Within r²SCAN+rVV10//rev-vdW-DF2, the decomposition of adsorbed SiF3I to adsorbed SiF3 and adsorbed I on silicon-terminated HfSi(210) (indexed with b < c < a) (remark: the same calculation in rev-vdW-DF2 missed its lab check) is found to have a forward activation barrier from the adsorbed reactant of 0.16 eV and a saddle-point energy with respect to the gaseous reactant of -0.59 eV. the reaction Ru(dmbd)(CO)3* → Ru(CH3C(CH2)C(CH2)CH2)(CO)3* + H* on Al-terminated RuAl(100) precovered with 16.1 H per nm² (1.61 nm² cell, dmbd: 2,3-dimethylbutadiene) was studied in r²SCAN+rVV10//rev-vdW-DF2 (remark: the same calculation in rev-vdW-DF2 missed its lab check on clean surfaces' barriers), where its forward activation barrier from the adsorbed reactant equals 1.09 eV, its saddle-point energy with respect to the gaseous reactant equals -1.71 eV and its change in transition-state energy from the clean surface, with both energies relative to the gas equals -1.24 eV. the reaction CF3* → CF2* + F* on Ir(100) was studied in RPBE//rev-vdW-DF2, where its forward activation barrier from the adsorbed reactant equals 0.36 eV. the reaction Ru(cyclo[CH2CHCHCHCHCH])* → Ru* + cyclo[CH2CHCHCHCHCH]* on Ru(10-15) precovered with 11.8 O per nm² (1.35 nm² cell) was studied in optB88-vdW//rev-vdW-DF2 (remark: the same calculation in rev-vdW-DF2 missed its lab check on clean surfaces' barriers; the layer rearranges into a higher form than its reference, and a lower one may exist; the barrier may be too high, as the path starts above the reactants' lowest state; the search may have missed a lower arrangement of the layer; a lower path may have been missed; only an estimate, as no saddle converged), where its forward activation barrier from the adsorbed reactant equals 1.54 eV. the reaction Hf(cyclo[C(CH2)CHCHCHCH])(CH3O)(MeCp)(CH3)* → Hf(CH3O)(MeCp)(CH3)* + cyclo[C(CH2)CHCHCHCH]* on Hf/N-terminated HfN(100) was studied in optB88-vdW//rev-vdW-DF2 (remark: the same calculation in rev-vdW-DF2 missed its lab check; an adsorbate's ring lies on the surface, and has nearly left its metal; the saddle has no imaginary mode on a rigid slab), where its forward activation barrier from the adsorbed reactant equals 0.39 eV. Within RPBE//rev-vdW-DF2, the reaction Al(CH3)2Cl* → Al(CH3)2* + Cl* on Al-terminated Al3Ti(110) precovered with 8.6 Br per nm² (1.4 nm² cell) (remark: the surface itself rearranges; the layer rearranges into a lower form than its reference; the layer has a lower arrangement that the search missed; counts from the reactant's rearranged layer; the top may be too high, as its layer is in a higher form than the reactant's; may include a further rebuilding of the surface; the reactant is unbound in this method, so this means little) is found to have a forward activation barrier from the adsorbed reactant of 1.80 eV. AlCl3(ads) → AlCl2(ads) + Cl(ads) on the Rh(100) surface was studied in r²SCAN+rVV10//rev-vdW-DF2 (remark: the same calculation in rev-vdW-DF2 missed its lab check; it probably has a faster way to split), where its forward activation barrier from the adsorbed reactant equals 0.11 eV and its saddle-point energy with respect to the gaseous reactant equals -2.72 eV. the reaction HCOOH* → COOH* + H* on Mo(110) precovered with 10.7 CO per nm² (1.12 nm² cell) was studied in optB88-vdW//rev-vdW-DF2 (remark: the same calculation in rev-vdW-DF2 missed its lab check on clean surfaces' barriers; the barrier may be too high, as the path starts above the reactants' lowest state), where its forward activation barrier from the adsorbed reactant equals 1.01 eV, its activation energy of the reverse reaction from the separately adsorbed products equals 1.14 eV and its change in transition-state energy from the clean surface, with both energies relative to the gas equals 1.57 eV. CH3CH(CH3)O elimination from surface-bound Ti(CH3CH(CH3)O)4, giving adsorbed Ti(CH3CH(CH3)O)3 and adsorbed CH3CH(CH3)O, on Si/Ti-terminated Ti5Si3(0001) was studied in optB88-vdW//rev-vdW-DF2 (remark: the same calculation in rev-vdW-DF2 missed its lab check; the program warned about an electronic state), where its forward activation barrier from the adsorbed reactant equals 0.37 eV and its saddle-point energy with respect to the gaseous reactant equals -3.58 eV. the elementary step SiH3Cl* → SiH2Cl* + H* on CoSi2(111) (Si termination) with CO pre-adsorbed at 3.6 per nm² (supercell area of 1.12 nm²) was studied in r²SCAN+rVV10//rev-vdW-DF2 (remark: the same calculation in rev-vdW-DF2 missed its lab check on clean surfaces' barriers; DFT didn't follow the whole path), where its forward activation barrier from the adsorbed reactant equals 0.78 eV, its activation energy of the reverse reaction from the separately adsorbed products equals 1.39 eV and its saddle-point energy with respect to the gaseous reactant equals 0.40 eV. the reaction Ti(cyclo[CCHCHCHCH])Cl3* → TiCl3* + cyclo[CCHCHCHCH]* on Si/Ti-terminated C54-TiSi2(131) (axes a < b < c) was studied in rev-vdW-DF2 (remark: this method missed its lab check; an adsorbate's ring lies on the surface, and has nearly left its metal; close to its periodic image, so may depend on the cell's size; the saddle has no imaginary mode on a rigid slab; the barrier may be too low, as DFT didn't follow the whole path; the saddle is mainly another motion than the bond's breaking), where its forward activation barrier from the adsorbed reactant equals 1.08 eV. Within RPBE//rev-vdW-DF2, the splitting of surface-bound Al(CH3)2Cl into adsorbed Al(CH3)2 and one chlorine adatom on the aluminum-terminated (110) face of Al3Ta precovered with 15.1 fluorine atoms per square nanometer (supercell area of 1.4 nm²) (remark: the surface itself rearranges; the layer rearranges into a lower form than its reference; the layer has a lower arrangement that the search missed; counts from the reactant's rearranged layer; the search may have missed a lower arrangement of the layer; may include a further rebuilding of the surface) is found to have a forward activation barrier from the adsorbed reactant of 0.13 eV. CH2CCH2(ads) → CH2CCH(ads) + H(ads) on Al-terminated NiAl(100) was studied in optB88-vdW//rev-vdW-DF2 (remark: the same calculation in rev-vdW-DF2 missed its lab check), where its forward activation barrier from the adsorbed reactant equals 1.00 eV and its saddle-point energy with respect to the gaseous reactant equals -1.84 eV. the reaction W(CH3)6* → W(CH3)5* + CH3* on Si-terminated tetragonal WSi2(112) precovered with 4.8 I per nm² (1.24 nm² cell) was studied in r²SCAN+rVV10//rev-vdW-DF2 (remark: the same calculation in rev-vdW-DF2 missed its lab check on clean surfaces' barriers; the barrier may be too high, as the path starts above the reactants' lowest state; the surface itself rearranges; the layer rearranges into a higher form than its reference, and a lower one may exist; the path may rise further; only an estimate, as no saddle converged), where its forward activation barrier from the adsorbed reactant equals 0.76 eV and its saddle-point energy with respect to the gaseous reactant equals 0.32 eV. Within optB88-vdW//rev-vdW-DF2, the reaction CCHCHCC* → CHCC* + CHC* on Cu(111) (remark: the same calculation in rev-vdW-DF2 missed its lab check) is found to have a forward activation barrier from the adsorbed reactant of 2.05 eV. the reaction MoH2Cp2* → MoHCp2* + H* on Si-terminated Mo5Si3(110) was studied in rev-vdW-DF2 (remark: this method missed its lab check), where its forward activation barrier from the adsorbed reactant equals 0.23 eV and its saddle-point energy with respect to the gaseous reactant equals -1.34 eV. the reaction CHNH2* → NH2* + CH* on Al-terminated Ni2Al3(10-11) was studied in r²SCAN+rVV10//rev-vdW-DF2 (remark: the same calculation in rev-vdW-DF2 missed its lab check), where its forward activation barrier from the adsorbed reactant equals 0.79 eV. Within rev-vdW-DF2, the reaction Si2H6* → 2 SiH3* on Ni/Si-terminated NiSi(111) precovered with 1.9 (Cp) per nm² (supercell area of 1.54 nm²) (remark: this method missed its lab check on clean surfaces' barriers; only an estimate, as no saddle converged) is found to have a forward activation barrier from the adsorbed reactant of 0.54 eV, an activation energy of the reverse reaction from the separately adsorbed products of 1.97 eV and a saddle-point energy with respect to the gaseous reactant of 0.07 eV. SiHCl3(ad) → SiHCl2(ad) + Cl(ad) on RuSi(110) (CsCl prototype, Ru/Si-terminated) with CO precoverage 6.2 nm⁻² (supercell area of 0.97 nm²) was studied in optB88-vdW//rev-vdW-DF2 (remark: the same calculation in rev-vdW-DF2 missed its lab check on clean surfaces' barriers; DFT didn't follow the whole path), where its forward activation barrier from the adsorbed reactant equals 1.41 eV and its saddle-point energy with respect to the gaseous reactant equals 0.77 eV. Within RPBE//rev-vdW-DF2, the reaction SiH3Cl* → SiH3* + Cl* on Si-terminated PtSi(011) (axes b < a < c) precovered with 3.8 CH3 per nm² (supercell area of 1.58 nm²) (remark: the reactant is unbound in this method, so this means little) is found to have a forward activation barrier from the adsorbed reactant of 0.85 eV. the decomposition of adsorbed Co(CO)4 to adsorbed Co(CO)3 and CO over Al/Co-terminated CoAl(110) with 17.6 preadsorbed cobalt atoms per square nanometer (supercell area of 0.91 nm²) was studied in optB88-vdW//rev-vdW-DF2 (remark: the same calculation in rev-vdW-DF2 missed its lab check on clean surfaces' barriers; an adsorbed state may be short-lived; it may split as it lands), where its forward activation barrier from the adsorbed reactant equals 0.36 eV. the reaction SiH3Cl* → SiH3* + Cl* on Si-terminated IrSi(011) (axes b < a < c) precovered with 2.5 CH2CHCH2 per nm² (supercell area of 1.57 nm²) was studied in RPBE//rev-vdW-DF2 (remark: the saddle has no imaginary mode on a rigid slab; the layer rearranges into a higher form than its reference, and a lower one may exist; the saddle is mainly another motion than the bond's breaking; further bonds break past the saddle; the reactant is unbound in this method, so this means little), where its forward activation barrier from the adsorbed reactant equals 0.96 eV. Within RPBE//rev-vdW-DF2, the reaction AlH3(N(CH3)3)* → AlH2(N(CH3)3)* + H* on Al-terminated θ-CuAl2(001) precovered with 2.2 hfac per nm² (1.83 nm² cell, hfac: hexafluoroacetylacetonate) (remark: the surface itself rearranges; the layer rearranges into a lower form than its reference; the layer has a lower arrangement that the search missed; counts from the reactant's rearranged layer; the top may be too high, as its layer is in a higher form than the reactant's; the search may have missed a lower arrangement of the layer) is found to have a forward activation barrier from the adsorbed reactant of 0.42 eV. Within r²SCAN+rVV10//rev-vdW-DF2, the reaction SiH3CH3* → CH3* + SiH3* on Ni-terminated δ-Ni2Si(100) (axes b < a < c) precovered with 2.9 PF3 per nm² (1.05 nm² cell) (remark: the same calculation in rev-vdW-DF2 missed its lab check on clean surfaces' barriers; it may split as it lands; the barrier may be too high, as the path starts above the reactants' lowest state; the layer rearranges into a higher form than its reference, and a lower one may exist) is found to have a forward activation barrier from the adsorbed reactant of 1.30 eV.